Simulation summary

formula & space group & case & method & remark & result \\
\hline
In$_{3}$AlO$_{6}$ & R$\bar{3}$ & - & HSE & - & computed lowest direct bandgap 3.53 eV; D$_{calc}$ 6.60 g/cc; E$_{compound}$ − E$_{competing}$ phases 26 meV atom⁻¹ \\
Bi10Se3 & R-3m & - & HSE06+D3 & - & computed energy band gap 0.00 eV \\
Ru$_{5}$Ir$_{7}$ & Cm & (31$\bar{3}$) slab & RPBE & - & ΔE$_{ads}$ of undissociated N$_{2}$ at the RPBE level -0.42 eV \\
K2UOS3 & Immm & - & r²SCAN & - & total magnetic moment per atom 0.00 Bohr magnetons per atom \\
Pb$_{15}$CuZr$_{16}$O$_{48}$ & P1 & - & r²SCAN & - & G 60 GPa; elastic modulus (E) 153 GPa \\
Ga$_{2}$Te$_{3}$ & Imm2 & (112) slab & r²SCAN & may be polar & E$_{surf}$ 0.32 J/m^2 \\
Tl$_{2}$Mo$_{2}$TeO$_{9}$ & C2/c & - & r2SCAN+rVV10 & - & G 15 GPa; elastic modulus (E) 40 GPa \\
Ca$_{4}$HfN$_{4}$ & P$\bar{1}$ & (011) slab & r²SCAN & - & E$_{surf}$ 1.17 J/m^2 \\
MgZn$_{4}$Te$_{5}$ & P3m1 & Au$_{Mg}$ & the study of a defect (r2SCAN+rVV10, against HSE06's band edges, with one trapped carrier's self-interaction removed) & - & mid-gap defect formation energy in the most favourable chemical-potential limit 0.30 eV \\
HfAs2 & Pnma & - & r²SCAN & - & enthalpy of formation -0.85 eV/atom \\
BiIn$_{2}$S$_{4}$ & Imma & (110) slab & r2SCAN+rVV10 & - & E$_{surf}$ 0.35 J/m^2 \\
AgHg$_{2}$GaS$_{4}$ & Pmn2$_{1}$ & - & r2SCAN+rVV10 & - & G 16 GPa; elastic modulus (E) 44 GPa \\
InAsTe$_{3}$ & R3m & - & r²SCAN & - & computed energy band gap 0.35 eV \\
Ti4Ga2AlGe5 & I-4m2 & interstitial F & GGA-PBEsol & - & binding energy of a single interstitial F atom 1.51 eV; relaxation volume Ω$_{rel}$ of an interstitial fluorine atom 13.8 Å3; net cell magnetic moment change ΔM for one added F atom 0.00 Bohr magnetons \\
Hf2TiN & R-3m & - & r²SCAN & - & enthalpy of formation -0.95 eV/atom \\
MgAl(HPO$_{4}$)(PO$_{4}$)·2H$_{2}$O & P2$_{1}$ & - & r2SCAN+rVV10 & - & enthalpy of formation -2.16 eV/atom \\